elementary step CH₃OH* → CH₂OH* + H* on F-covered Mo(110) with 10.7 preadsorbed F atoms per nm², lateral cell area: 1.12 nm²
functional: harmonic transition-state theory on RPBE//rev-vdW-DF2
remark: the layer has a lower arrangement that the search missed; the barrier may be too high, as the path starts above the reactants' lowest state; counts from the reactant's rearranged layer; the top may be too high, as its layer is in a higher form than the reactant's; any barrier to entering the layer is left out
log10 of the reactive sticking coefficient at 300 °C, neglecting site blocking by the layer: -15.7